Simulation summary

crystal; case; method; remark; result
(101) face of α-cristobalite SiO2 with 4.9 OCH3 per square nanometre; one impact of a neutral 50 eV Ar atom, perpendicular incidence, path missing H (1.9 Å above the top) by 2.00 Å and H (0.6 Å above the top) by 1.51 Å, slab temperature 0 K, depth origin at the host's highest atom, increasing downward; r²SCAN molecular dynamics; "the slab is thin for this impact; one trajectory, not a mean"; "projectile depth in the 26.2 fs snapshot -0.20 angstrom; projectile depth in the 30.6 fs snapshot 0.44 angstrom; projectile depth in the 49 fs snapshot 3.00 angstrom; projectile depth in the 68.4 fs snapshot 5.21 angstrom; projectile depth in the 117.7 fs snapshot 4.02 angstrom; projectile depth in the 253.4 fs snapshot 4.02 angstrom"
bare Si(100), with buckled dimers (p(2×2)); one impact of a neutral 25 eV Ne atom, incident along the normal, aimed at a point 0.1 Å from the highest Si atom, on a line that passes 0.10 Å from Si at the top and 1.82 Å from Si 1.4 Å below the top, slab at 0 K, depths below the host's highest atom, negative above it; r²SCAN molecular dynamics; "the slab is thin for this impact; one trajectory, not a mean"; "projectile depth in the 0.8 fs snapshot -3.27 angstrom; projectile depth in the 5.1 fs snapshot -2.62 angstrom; projectile depth in the 9.3 fs snapshot -1.97 angstrom; projectile depth in the 13.8 fs snapshot -1.33 angstrom; projectile depth in the 17.1 fs snapshot -0.98 angstrom; projectile depth in the 29.6 fs snapshot -0.98 angstrom"
F-bearing amorphous Al2O3, rearranged; one impact of a neutral 50 eV Ar atom, incidence: normal, impact parameters: 0.41 Å (Al, 1.6 Å deep) and 1.94 Å (O, 0.8 Å deep), slab temperature: 0 K, depth origin: topmost host atom, positive downward; r²SCAN molecular dynamics; "one trajectory, not a mean; a learned potential made the glass"; "projectile depth in the 0.8 fs snapshot -2.24 angstrom; projectile depth in the 5 fs snapshot -1.59 angstrom; projectile depth in the 9.2 fs snapshot -0.94 angstrom; projectile depth in the 13.4 fs snapshot -0.30 angstrom; projectile depth in the 18.7 fs snapshot 0.39 angstrom; projectile depth in the 19.6 fs snapshot 0.47 angstrom"
free sheet of graphene; one impact of a neutral 25 eV Ar atom, normal incidence, aimed 0.1 Å from the center of the widest gap in the top layer, impact parameters 1.32 and 1.36 Å to two top-layer C atoms, slab temperature 0 K, depth measured from the topmost host atom (negative above it); r²SCAN molecular dynamics; one trajectory, not a mean; projectile depth in the 71.4 fs snapshot -1.80 angstrom
clean W(110) surface; one impact of a neutral 25 eV Ne atom, impact along the surface normal, target point offset 0.1 Å from the highest W, initial lateral distances 0.10 Å to top W and 1.48 Å to subsurface W (2.1 Å deep), substrate temperature 0 K, depths referenced to the highest host atom, positive inward; r²SCAN molecular dynamics; one trajectory, not a mean; "projectile depth in the 0.8 fs snapshot -3.77 angstrom; projectile depth in the 5 fs snapshot -3.12 angstrom; projectile depth in the 9.3 fs snapshot -2.47 angstrom; projectile depth in the 13.5 fs snapshot -1.82 angstrom; projectile depth in the 19.1 fs snapshot -1.27 angstrom; projectile depth in the 21.7 fs snapshot -1.40 angstrom"
clean Ru(0001) surface; one impact of a neutral 25 eV F atom, θ = 0° from the surface normal, impact parameter b = 0.77 Å (Ru, top layer) and 1.30 Å (Ru, depth 2.0 Å), T_slab = 0 K, depth = 0 at the topmost host atom, negative above; r²SCAN molecular dynamics; one trajectory, not a mean; "projectile depth in the 0.5 fs snapshot -2.86 angstrom; projectile depth in the 4.3 fs snapshot -2.23 angstrom; projectile depth in the 8 fs snapshot -1.60 angstrom; projectile depth in the 12.9 fs snapshot -0.91 angstrom; projectile depth in the 18.4 fs snapshot -0.79 angstrom; projectile depth in the 23.4 fs snapshot -0.89 angstrom"
ML MoS2; one impact of a neutral 5 eV F atom, perpendicular impact 0.1 Å from the topmost Mo atom, incidence line passing top-layer S atoms at 1.77 Å and 1.80 Å, substrate T = 0 K, depth referenced to the highest host atom, negative values above it; r²SCAN molecular dynamics; one trajectory, not a mean; "projectile depth in the 106.8 fs snapshot -0.95 angstrom; projectile depth in the 251.5 fs snapshot -1.77 angstrom; projectile depth in the 390.4 fs snapshot -2.28 angstrom; projectile depth in the 517.7 fs snapshot -1.71 angstrom; projectile depth in the 661.4 fs snapshot -1.65 angstrom"
β-Si3N4(0001), bare and reconstructed; one impact of a neutral 35 eV Ar atom, incident along the surface normal, impact point 0.1 Å from the centre of the widest gap among the topmost atoms, path 0.24 Å from N at 1.7 Å below the top and 1.54 Å from Si at 1.9 Å below the top, substrate at 0 K, depths relative to the highest host atom, positive downward; r²SCAN molecular dynamics; one trajectory, not a mean; "projectile depth in the 1 fs snapshot -1.67 angstrom; projectile depth in the 6 fs snapshot -1.02 angstrom; projectile depth in the 11.1 fs snapshot -0.37 angstrom; projectile depth in the 16.6 fs snapshot 0.27 angstrom; projectile depth in the 17.9 fs snapshot 0.39 angstrom; projectile depth in the 25.7 fs snapshot 0.93 angstrom"
dimerized Ge(100) (2×1) with a single Cl chemisorbed on every dimer atom; one impact of a neutral 25 eV Ar atom, normal incidence aimed 0.90 Å from Cl and 0.65 Å from Ge, the first 2.0 Å above the top and the second at the top, slab at 0 K, host's highest atom as depth zero with negative values above it; r²SCAN molecular dynamics; one trajectory, not a mean; "projectile depth in the 37.5 fs snapshot -2.56 angstrom; projectile depth in the 48.2 fs snapshot -2.17 angstrom; projectile depth in the 70.5 fs snapshot -1.45 angstrom; projectile depth in the 116.8 fs snapshot -1.31 angstrom; projectile depth in the 137.2 fs snapshot -1.77 angstrom; projectile depth in the 179.8 fs snapshot -2.89 angstrom"
clean monoclinic HfO2(-111) surface; one impact of a neutral 50 eV Ar atom, off-normal angle 30°, line of incidence missing Hf at 1.2 Å below the top by 0.55 Å and O at 0.6 Å below the top by 1.68 Å, substrate at 0 K, z measured downward from the highest host atom, z < 0 above; r²SCAN molecular dynamics; one trajectory, not a mean; "projectile depth in the 24.9 fs snapshot -0.05 angstrom; projectile depth in the 31.4 fs snapshot -0.46 angstrom; projectile depth in the 37.6 fs snapshot -0.98 angstrom; projectile depth in the 43.7 fs snapshot -1.51 angstrom; projectile depth in the 55.8 fs snapshot -2.59 angstrom; projectile depth in the 61.8 fs snapshot -3.13 angstrom"
monolayer of WSe2; one impact of a neutral 50 eV Ar atom, incident along the normal, on a line that passes 1.12 Å from Se at the top and 1.16 Å from W 1.7 Å below the top, slab at 0 K, depths below the host's highest atom, negative above it; r²SCAN molecular dynamics; one trajectory, not a mean; "projectile depth in the 23.7 fs snapshot -0.49 angstrom; projectile depth in the 30.3 fs snapshot 0.01 angstrom; projectile depth in the 90.8 fs snapshot 1.11 angstrom; projectile depth in the 173.2 fs snapshot -1.06 angstrom; projectile depth in the 243.8 fs snapshot -3.32 angstrom; projectile depth in the 300.1 fs snapshot -5.79 angstrom"
ML WS2; one impact of a neutral 25 eV H atom, normally incident, impact parameters 0.49 Å (S, at the top) and 1.42 Å (W, 1.6 Å below the top), 0 K, depth zero at the highest host atom, positive inward, negative outward; r²SCAN molecular dynamics; "the pseudopotentials make the closest collision's repulsion too low; one trajectory, not a mean"; "projectile depth in the 0.1 fs snapshot -2.96 angstrom; projectile depth in the 1 fs snapshot -2.33 angstrom; projectile depth in the 2 fs snapshot -1.70 angstrom; projectile depth in the 2.9 fs snapshot -1.07 angstrom; projectile depth in the 4.1 fs snapshot -0.42 angstrom; projectile depth in the 5.2 fs snapshot -0.25 angstrom"